- anti-ThCr2Si2-type BiGd$_{2}$O$_{2}$(101) surface, 7.4 Å film: DFT-PBEsol work function Φ 2.66 eV
- CoCu (space group P-6m2), (11-20) surface, 12.3 Å film: DFT-PBE work function Φ 4.45 eV
- ordered W$_{0.5}$Mo$_{0.5}$Si$_{2}$(100) surface (space group No. 12), 7.8 Å film: RPBE work function Φ 4.36 eV
- Al$_{3}$As$_{2}$Bi(100) surface (space group No. 119), 6.2 Å film: DFT-PBEsol work function Φ 4.57 eV
- Ga2SeS, neutral S-on-Ga antisite (next to 1 Ga and 3 Se) in a sheet, 36-atom cell: DFT-PBEsol (remark: doubtful) work function Φ 5.72 eV
- niobium(IV) sulfide, neutral point defect $\mathrm{Nb_{S}}$ in a sheet, 36-atom cell: DFT-PBEsol (remark: doubtful) work function Φ 5.22 eV
- Si$_{5}$C, film, in (11$\bar{2}$0) orientation,, about 7 Å thick ({110} on the underlying cubic axes): rSCAN work function Φ 5.06 eV
- ordered W$_{0.5}$Mo$_{0.5}$Te$_{2}$, point defect $\mathrm{Sc_{Mo}}$ in a sheet, 1 in 6: DFT-PBE work function Φ 4.61 eV
- ordered Hf$_{0.25}$Ti$_{0.75}$(110) surface (space group No. 123), 8.5 Å film: DFT-PBE work function Φ 3.99 eV
- tin antimonide, film, in (001) orientation,, about 9 Å thick, with Ga for the outermost Sn: DFT-PBEsol work function Φ 4.63 eV
- ordered Hf$_{0.5}$Ti$_{0.5}$Si(100) surface (space group No. 31), 9.2 Å film: DFT-PBEsol work function Φ 3.78 eV
- bcc gold(001) surface, 8.3 Å film: revPBE work function Φ 4.75 eV [observed: Au (fcc, Fm-3m): work function = 5.47 eV (single crystal, (001) face)]
- ordered FeS$_{0.5}$Se$_{0.5}$, two-dimensional crystal: DFT-PBEsol (remark: doubtful) work function Φ 4.84 eV
- Co2PdNi (space group Pmmm), (110) surface, 6.2 Å film: DFT-r2SCAN work function Φ 4.89 eV
- silver palladium oxide Ag$_{2}$PdO$_{2}$ (space group No. 71), (100) slab, 9.2 Å film: DFT (LDA) work function Φ 5.27 eV
- Ti2NP (space group R-3m), (11-20) surface, 7.9 Å film: DFT (LDA) work function Φ 4.31 eV